Relaxed structures from a DFT study of the aqueous oxidation of the Ge-H bond of GeH2(GeH3)-H (a cluster model of germanium) by H2O2 with HF; 3 further explicit waters, its parts already together, one-step oxidation

They can include metastable forms and fragments. Learned potentials proposed many of the starting structures.

The reactants' complex (1 F, 2 Ge, 15 H and 5 O atoms, singlet), relaxed in B3LYP-D4 in a continuum of water:
23
pbc="F F F"
Ge 2.673 -0.463 1.765
Ge 1.432 1.472 0.966
H 1.511 2.623 1.99
O -1.65 -1.894 0.339
O -1.251 -1.594 1.688
F -2.139 1.575 -2.064
O 0.475 -1.519 -1.393
O 0.088 0.835 -2.554
O -3.394 0.021 -0.215
H 4.132 -0.082 2.086
H 2.697 -1.581 0.7
H 2.024 -1.035 3.042
H 2.006 1.977 -0.374
H -0.054 1.116 0.753
H 1.281 -1.52 -0.852
H -2.328 -1.177 0.139
H -0.533 -0.945 1.567
H 0.261 -0.045 -2.101
H -0.261 -1.672 -0.754
H 0.731 1.454 -2.169
H -1.17 1.26 -2.263
H -3.572 0.569 0.565
H -2.959 0.624 -0.859

The products' complex (1 F, 2 Ge, 15 H and 5 O atoms, singlet), relaxed in B3LYP-D4 in a continuum of water:
23
pbc="F F F"
Ge 0.692 -0.124 -3.086
Ge 0.876 1.466 -1.249
H -1.383 2.088 -0.759
O -0.744 1.486 -0.345
O -0.632 1.191 2.413
F -2.645 -0.807 2.25
O -1.747 -1.011 0.041
O 0.635 -2.219 0.367
O 1.503 -0.545 2.348
H 0.871 -1.567 -2.576
H -0.698 0.013 -3.735
H 1.777 0.172 -4.14
H 1.112 2.922 -1.697
H 1.859 1.06 -0.14
H -0.682 1.405 1.453
H -1.372 0.569 2.548
H -2.27 -0.923 1.28
H -1.449 -0.09 -0.177
H -0.892 -1.52 0.127
H 1.136 -2.022 -0.441
H 1.021 -1.626 1.063
H 2.268 -0.031 2.05
H 0.763 0.113 2.404
